Calculated properties

free-standing (001) slab of monoclinic (P21/c) HfO2 with 6 cation layers, exchange of one O for 2 F on both faces, 2 per face per 26 Å² cell | r2SCAN+rVV10 (remark: not checked against measurements) | ⟨d(F–cation)⟩ for surface F bound to 1 cation: 1.89 angstrom | mean net atomic charge from Bader analysis for surface fluorine bound to 1 cation: -0.65 e | mean bond length of surface fluorine with 2 cation neighbours: 2.08 angstrom | mean net Bader charge of surface F coordinated to 2 metal atoms: -0.73 e | mean bond length of surface oxygen with 3 cation neighbours: 2.08 angstrom | mean net Bader charge of surface O coordinated to 3 metal atoms: -1.30 e
substrate-free Hf0.5Zr0.5O2 film with a thickness of 4 cation layers, cut parallel to the (101) plane of the polar Pca21 crystal, polar c axis, alternating Hf/Zr planes, 1 × (F⁻ added to the positive face, O → F on the negative face) per 37 Å² surface cell | r2SCAN+rVV10 (remark: not checked against measurements) | mean bond length of F bound to 1 cation (at the polarization's positive face): 1.94 Å | mean Bader charge of F bound to 1 cation (at the polarization's positive face): -0.73 e | average bond length of 3-fold coordinated O at the positive polar surface: 2.14 angstrom | average Bader charge of O_3c on the P+ surface: -1.30 e
slab model of the tetragonal ZrO2 (101) surface (P42/nmc, free-standing, 2 cation layers), indices based on a 3.6 × 3.6 × 5.2 Å unit cell, F substituted for 4 O per 45 Å² on each face, 2 F per O removed | r2SCAN+rVV10 (remark: not checked against measurements; the film left that phase as it relaxed, and what it became depends on the search; the phase may yet survive in DFT) | ⟨d(F–cation)⟩ for surface F bound to 1 cation: 1.88 angstrom | mean net atomic charge from Bader analysis for surface fluorine bound to 1 cation: -0.64 e | mean bond length of surface fluorine with 2 cation neighbours: 2.12 angstrom | mean net Bader charge of surface F coordinated to 2 metal atoms: -0.74 e | mean bond length of surface fluorine with 3 cation neighbours: 2.27 angstrom | mean net Bader charge of surface F coordinated to 3 metal atoms: -0.78 e